amorphous InGaZnO4 (cooled at 270 K/ps), O atom (bonded to 2 In, 1 Ga and 1 Zn at 1.85 to 2.47 Å), defect-free, quenched sample 3 by HSE06 on r²SCAN geometries (remark: such values missed their lab check; a learned potential made the glass; the sign means little, as η is near 1) → C_Q (e²qQ/h) of ¹⁷O -3.67 MHz